Calculated properties

At the PET-OMAD-S (machine-learned potential) level, the Cu2MoTi3(110) surface (space group No. 123) (8.9-Å-thick slab) shows a surface formation energy of 2.0 J/m².
According to PBEsol, a neutral Nb vacancy in Hf2TaNbC4 (space group R-3m) (32-atom cell, from the pure elements) has a formation energy E_f of 7.1 eV.